Simulation summary

According to DFT-PBEsol, the (010) surface of WMoGeSi3 [Amm2] (4.6 Å film) has a work function of 4.5 eV.
According to DFT-PBE, the neutral Mg vacancy (VMg) (site 1 of 2) in ordered Mg0.8Zn0.2O [R-3m, No. 166] (40-atom host supercell) (remark: doubtful: the moment doesn't fit the electron count, so bands are partly filled on this k-mesh) has a computed widest gap near the Fermi level of 3.183 eV and a computed gap between filled and empty levels of 0.000 eV.
At the PBE+D3(BJ) level, ordered GaTe0.25Se0.5S0.25 [P3m1, No. 156] shows a computed band gap of 0.6 eV.
At the DFT-PBEsol level, the neutral As vacancy (VAs) (site 1 of 2) in ordered GaP0.25As0.75 [Amm2, No. 38] (48-atom supercell at -1.5% (001) epitaxial strain) shows a mean outward shift of the defect site's first shell of neighbours of -0.331 Å and a largest shift of a host atom of 0.553 Å.
According to vdW-DF-cx, a neutral Li interstitial in rhombohedral graphite (C) [R-3m] (under -0.75% of biaxial strain in the (0001) plane, 32-atom cell, from the pure elements) (remark: doubtful: it includes the strain energy of another functional's geometry) has a defect formation energy of 0.1 eV.
According to DFT-PBE, Fe substituting for Al (next to 8 Al and 4 Ta) in TaNbAl6 [P4/mmm] (1 in 24) has a substitution energy of 1.0 eV.
At the DFT-PBE level, NiTiSi [F-43m, No. 216] (remark: doubtful) shows a mean electronic relative permittivity of 21.64 and a long-wavelength refractive index (mean over directions) of 4.652.
At the MACE-MPA-0 (machine-learned potential) level, Zr2AuSe4 [Fd-3m] shows an energy of formation of -1.0 eV/atom.
At the DFT (r2SCAN) level, the neutral N interstitial (N_i) in WC-type molybdenum monocarbide (Mo-rich limit, 36-atom supercell) shows a defect formation energy of 3.4 eV.
According to DFT (LDA), the (001) surface of YNbO4 [P2/c] (10.5 Å film) has an electron affinity of 3.9 eV.
According to EAM (force field), an AgTi2(001) slab [I4/mmm, No. 139] (t_film = 12.1 Å) has a surface energy of 1.7 J/m2.
According to revPBE, a L12 Pb3La(111) slab (t_film = 8.6 Å) (remark: doubtful) has a density of states within about 0.2 eV of the Fermi level of 0.517 states/eV per atom.
According to HSE06@PBE, an ordered Mg0.5Zn0.5O(11-20) slab [P3m1, No. 156] (t_film = 6.6 Å) has an ionization energy of 7.3 eV.
At the PW91 level, Si at the Ga position (SiGa) in GaBP2 [P3m1, No. 156] (1 out of 9) (remark: doubtful: it includes the strain energy of another functional's geometry) shows a substitution energy of 0.6 eV.
According to DFT-PBE, a MnP-type nickel monosilicide(001) slab (t_film = 5.6 Å) has a work function of 4.3 eV. In the lab, NiSi (Pnma) shows a work function of 4.82 eV.
At the PBE+D3(BJ) level, an atomically thin sheet of β-gallium selenide [P6_3/mmc, No. 194] (4-layer slab) shows an ionization energy of 5.2 eV. Experiment gives GaSe (phase not stated) an ionisation energy of 5.4 eV.
According to RPBE, a lead chloride(110) slab [Fm-3m, No. 225] (t_film = 7.3 Å) has a computed band gap of 3.2 eV. When bulk PbCl2 (orthorhombic, Pnma) is measured, the band gap is 4.86 eV (5 K, from n=1 and n=2 excitons, assumed hydrogenic, exciton series).
At the DFT-PBE level, NbTaC [P3m1, No. 156] shows a density of states within about 0.4 eV of the Fermi level of 0.378 states/eV per atom.
At the HSEsol level, Cl substituting for O (next to 1 Fe and 3 In) in In2MnFeO6 [P-6m2] (16.7% Cl) (remark: not the ground state) shows a net spin moment of the cell of 9.297 μB and a largest spin moment on one atom of 3.825 μB.
According to PET-OMat-S+D3(BJ) (machine-learned potential), an atomically thin sheet of Ga5InSe6 [Cm, No. 8] (2-layer slab) has a cleavage energy of 0.3 J/m2.
According to DFT-PBEsol, an ordered MgS0.8Se0.2(11-20) slab [R3m, No. 160] (t_film = 8.1 Å) has an electron affinity of 3.3 eV.
According to PBE+D3(BJ), MoSeTe [Pm, No. 6] has a lattice constant a of 5.847 Å, a lattice constant b of 3.382 Å, a lattice constant c of 6.936 Å, a density of 7.561 g/cm³, a mean distance to the nearest neighbour of 2.589 Å and a β of the conventional cell of 104.4 °.
According to DFT-PBEsol, ordered AlP0.5As0.5 [Pmn2_1, No. 31] (remark: without LO-TO splitting) has a top optical phonon of 427 cm-1.
At the DFT-PBE level, In2PSb [R3m] shows a volume of 31 Å³/atom.